First-principles data

a free-standing (111) film of 5 cation layers cut from cubic (Fm-3m) ZrO2 (with 2 × (O replaced by NH) on each face per 45 Å² cell) was studied in one-shot HSE06 on r2SCAN+rVV10 orbitals and geometries (remark: not checked against measurements; the film left that phase as it relaxed, and what it became depends on the search; sensitive to the arrangement of H; the k-mesh can miss a band edge), where its ionisation energy (mean of both faces) equals 6.11 eV, its electron affinity (mean of both faces) equals 1.57 eV and its calculated band gap (counting any surface states) equals 4.54 eV.

Within r2SCAN+rVV10, a free-standing (100) film of 6 cation layers cut from monoclinic (P21/c) HfO2 (with 1 × (3 O replaced by 2 N) on each face per 27 Å² cell) (remark: not checked against measurements; the k-mesh can miss a band edge) is found to have an ionisation energy (mean of both faces) of 5.62 eV and an electron affinity (mean of both faces) of 2.78 eV.

Within r2SCAN+rVV10, a free-standing Hf0.5Zr0.5O2 slab (parent phase: antipolar orthorhombic Pbca, orientation: (100), cation layers: 6) (indices based on a 10.0 × 5.2 × 5.1 Å unit cell, layered Hf/Zr ordering, 2 adsorbed NH3 per face, 27 Å² surface cell) (remark: not checked against measurements; sensitive to the arrangement of H; the k-mesh can miss a band edge) is found to have an ionisation energy (mean of both faces) of 4.63 eV.

a free-standing (111) slab of polar orthorhombic (Pca21) Hf0.5Zr0.5O2 with 6 cation layers (polar axis c, Hf and Zr in alternate planes, with 1 × (OH⁻ added on the positive face and H⁺ added on the negative face), doped with 2 La for Hf and 1 O vacancy per 45 Å² cell, dopants in the outermost cation layer at the polarization's negative face) was studied in one-shot HSE06 on r2SCAN+rVV10 orbitals and geometries (remark: not checked against measurements; sensitive to the arrangement of H; the k-mesh can miss a band edge), where its ionisation energy (polarization's positive face) equals 7.34 eV, its ionisation energy (polarization's negative face) equals 6.10 eV, its electron affinity (polarization's positive face) equals 1.97 eV, its electron affinity (polarization's negative face) equals 0.73 eV and its calculated band gap (counting any surface states) equals 5.38 eV.